{"formula": "ZnO (P63mc) with I on 6.25% of the O sites (2.6×10²¹ cm⁻³)", "case": "periodic array of neutral dopants, at the undoped r2SCAN lattice, no spin-orbit coupling", "xc": "HSE06 on r2SCAN geometries", "remark": "not checked against measurements", "shift of the conduction band edge on doping (aligned at the host's cores) [eV]": -0.275, "spectral weight kept by the conduction band edge [%]": 84, "share of the conduction band edge on I [%]": 1.9}
{"formula": "lithium metatantalate", "sg": "R3c, #161", "case": "LiNbO3-type, uniaxial strain perpendicular to (0001), lateral lattice parameters fixed", "xc": "RPBE", "remark": "not checked against measurements; in r2SCAN an instability sets in before the peak", "ideal strength in uniaxial strain (first peak of the true stress) [GPa]": 22.9, "engineering tensile strain at the peak stress [%]": 21}
{"formula": "gaseous Ta(NtBu)(NMe2)3⁻", "case": "doublet, anion of: (tert-butylimido)tris(dimethylamido)tantalum", "xc": "ωB97X-D3(BJ)", "remark": "the ion is at best metastable", "Hirshfeld charge on the Ta atom [e]": 0.55, "Hirshfeld charge on the tert-butylimido ligand [e]": -0.55, "least positive Hirshfeld charge on one dimethylamido ligand [e]": -0.37, "most positive Hirshfeld charge on one dimethylamido ligand [e]": -0.30, "Hirshfeld spin population on the Ta atom": 0.76, "Hirshfeld spin population on the tert-butylimido ligand": 0.02}
{"formula": "amorphous 3:1:2 indium-gallium-zinc oxide", "case": "O atom (bonded to 4 In at 2.11 to 2.28 Å), melt-quench model no. 5, without defects", "xc": "r2SCAN", "remark": "such values missed their lab check; a learned potential made the glass", "quadrupole coupling C_Q of ¹⁷O [MHz]": -0.63, "field-gradient asymmetry η": 0.78}